Simulation summary

According to r2SCAN+rVV10, the band of the O-H stretch of OH bonded to two Hf (the lower in wavenumber of 2 such; one mode per cell) at the reacting site before the step O-H* + O-HfCl3* → (O)2HfCl2* + HCl (earlier: HfCl4 binds at O-H and loses Cl as HCl) on amorphous HfO2 slab bearing 6.7 OH per square nanometer of surface (supercell cross-section 1.2 nm²) (remark: such values missed their lab check in r2SCAN+rVV10; one small patch, and a learned potential made the glass) has a harmonic vibrational frequency of 3753 cm^-1, a Morse-estimated fundamental ν01 of 3566 cm^-1 and a harmonic wavenumber ν̃ of the deuterated analogue (D instead of H) of 2730 cm^-1.

At the rev-vdW-DF2 level, CH3O* → CH3* + O* on the Si/Ti-terminated C54-TiSi2(131) surface (lattice parameters a < b < c) (remark: not checked against measurements) shows a reaction energy with each species adsorbed separately of -1.11 eV.

At the r²SCAN level, a substitutional Al atom next to a substitutional P atom in Ge (at the measured lattice, charge 0, C3v symmetry, local vibrational mode: the highest of 3, shared by the defect's Al and P) shows a kinetic energy distribution (KED) fraction for the P atom in the defect of 0.48, a kinetic energy distribution (KED) fraction for the Al atom in the defect of 0.47 and an angle between ⟨111⟩ and the displacement of the defect P atom of 0 °.

According to DD-PBE0 on HSE06 geometries, Nb on Si's site in beta-Si3N4 (P63/m) (charge 0, spin 1/2, about Cs symmetry, nucleus: N with 2 Si at 1.69 to 1.70 Å and 1 Nb at 1.95 Å, 1.95 Å from the atom with the most spin) has a ¹⁴N isotropic hyperfine coupling constant of -4.62 MHz, a ¹⁴N dipolar HFCC A_dip (A∥ = A_iso + 2A_dip) of 1.24 MHz, an e²Qq/h (¹⁴N) of 0.99 MHz and a Voronoi spin population of the atom of 0.029 electrons.